Simulation summary

Mn2GeSe4 in I-42m (uniaxial strain ∥ [001]: -1.6%) was studied in PBEsol, where its a-axis lattice constant equals 5.575 Å, its lattice parameter c equals 10.81 Å, its ρ_calc equals 4.925 g cm⁻³, its nearest-neighbor distance averaged over all atoms equals 2.408 Å, its minimum first-shell distance around Ge equals 2.393 Å and its longest Ge–neighbour distance in the first coordination sphere equals 2.393 Å. Experiment gives unstrained Mn2GeSe4 (orthorhombic) a density of 5.062 g/cm³ (X-ray density from lattice parameters).
intermetallic MoRu3 in Pmm2 (uniaxial strain ∥ [010]: +2%) was studied in r²SCAN, where its a-axis lattice constant equals 2.737 Å, its b-axis length equals 4.419 Å, its lattice parameter c equals 4.693 Å, its ρ_calc equals 11.68 g cm⁻³, its nearest-neighbor distance averaged over all atoms equals 2.686 Å and its minimum first-shell distance around Ru equals 2.679 Å.